{"compound": "BaZnO2", "space_group": "P3121", "method": "HSE06 hybrid DFT", "calculated Eg^dir [eV]": 3.96}